Simulation summary

We ran SCAN on NaCl-type yttrium monoselenide and found that its density of states within about 0.2 eV of the Fermi energy is 0.490 states/eV per atom and its mean magnitude of the group velocity on the Fermi surface is 8.563 10⁵ m/s.
When ordered LaMg₂.₅Zn₁.₅ in C2 is calculated with v2-sregTM, the density of states within about 0.2 eV of the Fermi energy is 0.789 states/eV per atom.
We ran TPSS on RhIn in C2/m and found that its density of states within about 0.2 eV of the Fermi energy is 0.539 states/eV per atom and its mean magnitude of the group velocity on the Fermi surface is 5.116 10⁵ m/s.
When Mo₂Au in I4/mmm is calculated with DFT (r2SCAN), the density of states within about 0.2 eV of the Fermi energy is 0.691 states/eV per atom and the mean magnitude of the group velocity on the Fermi surface is 5.504 10⁵ m/s.
We ran DFT (PBEsol) on TaNi2B4 in Immm and found that its density of states within about 0.2 eV of the Fermi energy is 0.390 states/eV per atom, its arithmetic mean of the Voigt and Reuss shear moduli is 143.2 GPa, its Hill Young's modulus EH is 368.9 GPa, its isotropic Poisson ratio (VRH) is 0.288, its polycrystalline longitudinal elastic wave velocity vl is 7.098 km/s and its polycrystalline transverse sound velocity is 3.874 km/s.
When Sc₂FeCo₃ in R-3m (+1.6% biaxial strain in the (0001) plane) is calculated with DFT (LDA), the density of states within about 0.2 eV of the Fermi energy is 0.988 states/eV per atom, the spin polarization near the Fermi level is -10.67 % and the largest single-site spin moment (m_max) is 1.594 Bohr magnetons.
We ran DFT (PBEsol) on Y₃PdNiCuSi₃ in P-6 (-1.2% biaxial strain in the (0001) plane) and found that its density of states within about 0.2 eV of the Fermi energy is 0.340 states/eV per atom, its ΔE vs. the undeformed cell is 2.357 meV per atom and its average of the two in-plane principal stresses (tension taken as positive) is -1.916 GPa.
We ran r²SCAN+SOC on Ca₂Pt₂Zn in Immm and found that its density of states within about 0.2 eV of the Fermi energy is 0.387 states/eV per atom.
When Ti₂Ag₅ in I4/mmm (+1.5% uniaxial strain along [100]) is calculated with AM05, the density of states within about 0.2 eV of the Fermi energy is 0.423 states/eV per atom.
When Nb₃Al₂ in P4/mbm (at 20 GPa) is calculated with vdW-DF-C09, the density of states within about 0.2 eV of the Fermi energy is 0.372 states/eV per atom.
When Ni₂Cu₂In₅Bi in P3m1 is calculated with DFT (PBEsol), the density of states within about 0.2 eV of the Fermi energy is 0.386 states/eV per atom.
We ran BLYP on CoPtNi₂Si₄ in Pm (+2% uniaxial strain along [100]) and found that its density of states within about 0.2 eV of the Fermi energy is 0.269 states/eV per atom.